Calculated properties

r²SCAN run on SrSc2Pt3 [Pnma], (101) surface finished: specific surface energy = 0.98 J/m2